{"formula": "PdAl", "sg": "P213", "case": "O-vacancy pair (O(i)–V(Al))", "xc": "r²SCAN + defect scattering theory", "remark": "not checked against measurements; only metastable, as the same atoms are lower as a pair", "residual resistivity in the dilute limit [μΩ cm per at.%]": 67.3}
{"formula": "substrate-free ZrO2 film 6 cation layers thick, cut parallel to the (010) plane of the monoclinic P21/c crystal", "case": "both surfaces substituted, each with 1 × (3 O → 2 N) per 27 Å²", "xc": "r²SCAN+rVV10", "remark": "not checked against measurements", "polar displacement of the cations relative to the anions in the film's middle (in-plane magnitude) [Å]": 0.027}